Calculated properties

[RPBE ΔSCF on r²SCAN+rVV10 geometries] bare Co(0001), surface Co atom (bonded to 9 Co, and to Cl and W of the adsorbate; 0.1 Å above the adsorbate-free surface's top heavy atom; one of 2 alike) beside reacted WOCl4 (split into Cl3OW (on Co) and Cl (on Co)), coverage 1.19 per nm² (remark: its lab check passed, but had no case like this; other products may be lower; about the mean of a spin-split line): core-level Co 2p3/2 binding-energy shift (relative to the substrate's own line) = -0.25 eV